GGA-PBEsol predicts that HfIr2Cu (P4/mmm) has a DOS within ~0.2 eV of E_F of 0.800 states/eV per atom and an average v_F of 3.135 10⁵ m/s.
LDA gives Y2NiIn (P4/mmm) a DOS within ~0.2 eV of E_F of 0.681 states/eV per atom.
HSE06 gives Y2Zn6Sn (P-3m1) a DOS within ~0.2 eV of E_F of 0.520 states/eV per atom.
OFR2 gives CoO (P42/mmc) a DOS within ~0.2 eV of E_F of 1.058 states/eV per atom, an average v_F of 1.668 10⁵ m/s, a spin polarisation near the Fermi level of -65.93 % and a maximum atom-resolved spin moment of 0.331 μ_B. In the lab, CoO (rock salt, Fm-3m) shows an ordered moment of 3.8 μB (for Co).